[PBEsol ΔSCF on r2SCAN+rVV10 geometries] clean RuAl(110) surface, surface Ru atom (bonded to 6 Al and 4 Ru, and to O of the adsorbate; 0.1 Å above the adsorbate-free surface's top heavy atom; one of 2 alike) beside reacted W(CO)6 (split into C4O4W (on Al and Ru) and 2 × CO (on Ru)), surface coverage 1.00 nm⁻² (remark: its lab check passed, but had no case like this; other products may be lower): Ru 3d5/2 binding energy shift relative to the substrate peak = 0.00 eV